compound & symmetry & functional & remark & result \\
\hline
AgPt$_{2}$Sr$_{5}$ & I4/mcm, tetragonal & r2SCAN meta-GGA & - & states at the Fermi level per eV per atom of its element (Sr 4d) 0.58; states at the Fermi level per eV per atom of its element (Pt 5d) 0.13; states at the Fermi level per eV per atom of its element (Ag 4d) 0.026 \\
CrSiSe2F & P4/mmm & r2SCAN meta-GGA & - & mean Bader basin volume (Cr) 15.8 Å³; mean Bader basin volume (Si) 8.1 Å³; mean Bader basin volume (Se) 26.2 Å³; mean Bader basin volume (F) 11.5 Å³ \\
Sn$_{2}$InMg$_{3}$ & C2/c, monoclinic & r2SCAN meta-GGA & - & states at Fermi level with spin-orbit coupling 0.32 per eV per atom \\
NpRbCs$_{2}$Br$_{6}$ & P2$_{1}$/c, monoclinic & r2SCAN+U & - & field gradient Vzz (Cs) -2.73 ×10²¹ V/m²; field gradient's asymmetry (Cs) 0.31; quadrupole coupling size (Cs) 0.226 MHz; highest NQR line (Cs) 0.048 MHz; field gradient Vzz (Rb) 0.86 ×10²¹ V/m²; field gradient's asymmetry (Rb) 0.47 \\
MoVSe$_{2}$S$_{2}$ & P$\bar{6}$m2, hexagonal & r2SCAN+rVV10 & - & bulk modulus 48 GPa \\
Cs$_{4}$B$_{9}$S$_{9}$ & P$\bar{1}$, triclinic & r2SCAN meta-GGA & - & electron density of states mass 2.2 m_e; effective density of conduction states at 300 K 7.9e+19 per cm³; distance to the next conduction band 0.07 eV; hole mass 11 m_e; hole density of states mass 11 m_e; effective density of valence states at 300 K 9.3e+20 per cm³ \\
BaErCuSe3 & Cmcm & r2SCAN+rVV10 & - & elastic constant (C44) 16.3 GPa; elastic constant (C55) 32.2 GPa; elastic constant (C66) 44.8 GPa \\
ZnTl$_{2}$GeCl$_{6}$ & R$\bar{3}$, rhombohedral & r2SCAN+rVV10 & - & mean Bader charge (Tl) 0.79 e; mean Bader charge (Zn) 1.23 e; mean Bader charge (Ge) 1.22 e; mean Bader charge (Cl) -0.67 e \\
CrIn$_{2}$MgF$_{6}$ & I4/mmm, tetragonal & r2SCAN+U & - & energy above hull 124 meV/atom; density 4.89 g/cm³ \\
Ba8Au3In2 & Cmmm & r2SCAN meta-GGA & - & states at the Fermi level 0.98 per eV per atom \\
Ru$_{5}$TaTi$_{2}$B$_{2}$ & P4/mbm, tetragonal & r2SCAN meta-GGA & - & bulk modulus 273 GPa \\
IrRhMnV & Pmmm, orthorhombic & r2SCAN meta-GGA & - & nearest neighbours (Mn–Rh) 2.64 Å; nearest neighbours (V–Ir) 2.64 Å \\
Zr$_{2}$C (dizirconium carbide) & P$\bar{3}$m1, trigonal & r2SCAN meta-GGA & - & resistivity times mean free path along worst axis 32.0 ×10⁻¹⁶ Ω m² \\
ZnCa$_{3}$Sr$_{4}$ & P4/mmm, tetragonal & r2SCAN meta-GGA & metallic, and in good metals electrons carry most of the heat & bulk over shear modulus 1.91; longitudinal sound speed 3.31 km/s; transverse sound speed 1.84 km/s; mean sound speed 2.05 km/s; Debye temperature 172 K; minimum lattice thermal conductivity 0.31 W/(m K) \\
PtHo & Pnma, orthorhombic & r2SCAN meta-GGA & - & colour CIELAB (L*) 72; colour CIELAB (a*) 3; colour CIELAB (b*) -4; colour CIELAB (C*) 6 \\
RuZnAgF$_{6}$ & P$\bar{3}$1c, trigonal & r2SCAN meta-GGA & - & density 5.04 g/cm³ \\